First-principles data

Within GGA-PBE, the BaPtSb(11-20) surface in P-6m2 (film thickness 9.2 Å) is found to have a density of states within about 0.2 eV of the Fermi level of 0.836 states/eV per atom. MgPdPt2N3F3 in Pm was studied in GGA-PBE (remark: doubtful: the cell and its end members may not have kept one structure), where its energy of mixing from MgPt3N3F3 and MgPd3N3F3 in the Pm structure equals -55.60 meV/atom. A (100)-oriented surface of YNbO4 (yttrium orthoniobate) in P21 (film thickness 5.1 Å) was studied in HSE06@PBE, where its ionization potential equals 7.93 eV. the BaCaZr2O6(100) surface in Imm2 (film thickness 8.9 Å) was studied in GGA-PBE, where its surface energy equals 1.04 J/m². Within r2SCAN+D3(BJ), TaWS4 in P-6m2 is found to have a density of states within about 0.4 eV of the Fermi level of 0.331 states/eV per atom. Within rev-vdW-DF2, Bi substituting for Te in 1T-TiTe2 in P-3m1 (under -1.6% of biaxial strain in the (0001) plane, 5.56% Bi) is found to have a density of states within about 0.4 eV of the Fermi level of 0.560 states/eV per atom. Within GGA-PBEsol, a (100)-oriented surface of ZrSe2 (zirconium(IV) selenide) in P21/c (film thickness 12.8 Å) is found to have a mean distance to the nearest neighbour of 2.595 Å, a distance between the film's outermost nuclei of 11.21 Å and a shortest distance between two atoms of 2.508 Å. the Li2Si(11-20) surface in R-3m (film thickness 4.3 Å) was studied in r²SCAN (remark: doubtful: it includes the strain energy of another functional's geometry), where its surface energy equals 0.64 J/m².